Computed values

C54 titanium digermanide, (001) in-plane biaxial strain of -0.5%
functional: PBEsol+DMFT
calculated band gap E<sub>g</sub>: 0.00 eV
lab value: unstrained TiGe2 (Fddd): band gap = 0 eV (metallic, no gap)

Sr<sub>2</sub>Ag<sub>2</sub>AsPO<sub>8</sub> (space group Amm2), under uniaxial strain of -1% in the [010] direction
functional: DD-RSH-CAM
remark: doubtful: the differences between the cells may be largely numerical noise or rounding
calculated band gap E<sub>g</sub>: 5.47 eV

In2Al3GaAs4P2 (space group Cm)
functional: r2SCAN
calculated band gap E<sub>g</sub>: 1.05 eV

BaCaAu<sub>4</sub>Si<sub>4</sub> (space group Cmmm)
functional: r2SCAN+rVV10
calculated band gap E<sub>g</sub>: 0.00 eV

Hf4CB3 (space group Pm-3m)
functional: HSE06
calculated band gap E<sub>g</sub>: 0.00 eV

AgPt<sub>2</sub>Zn (space group I-4m2), with the lattice vectors of RhPt<sub>2</sub>Zn
functional: HSE06
calculated band gap E<sub>g</sub>: 0.00 eV

Pb<sub>5</sub>Se<sub>4</sub>Te (space group R-3m), (0001) in-plane biaxial strain of -2%
functional: HSE06
calculated band gap E<sub>g</sub>: 0.49 eV

PbTe<sub>3</sub> (space group P4/mmm)
functional: WC
calculated band gap E<sub>g</sub>: 0.00 eV

In<sub>4</sub>SeS<sub>3</sub> (space group Cm), (100) in-plane biaxial strain of +0.5%
functional: rVV10
calculated band gap E<sub>g</sub>: 0.16 eV

Na<sub>4</sub>Be<sub>4</sub>AsP<sub>3</sub> (space group I4mm)
functional: evGW@r2SCAN
calculated band gap E<sub>g</sub>: 2.64 eV

SrGa2S4 (space group I422)
functional: RS-DDH
calculated band gap E<sub>g</sub>: 4.29 eV
lab value: SrGa2S4 (orthorhombic, Fddd): band gap = 4.4 eV

AuGa<sub>2</sub>AlSb<sub>4</sub> (space group C2/m)
functional: PBEsol
calculated band gap E<sub>g</sub>: 0.00 eV

Al2O3 (space group R3m), +3% biaxial strain in the (0001) plane, other dimensions held
functional: PBEsol
calculated band gap E<sub>g</sub>: 3.38 eV
lab value: unstrained Al2O3 (phase not stated): band gap = 8.8 eV (direct)

Ti<sub>3</sub>Si<sub>5</sub>C<sub>8</sub> (space group P3m1)
functional: rev-vdW-DF2
calculated band gap E<sub>g</sub>: 0.68 eV

ZrTiNbN3 (space group I4mm)
functional: HSE12s
calculated band gap E<sub>g</sub>: 0.00 eV

NiAs-type SnCu (space group P6<sub>3</sub>/mmc), (0001) in-plane biaxial strain of +2%
functional: HISS
calculated band gap E<sub>g</sub>: 0.00 eV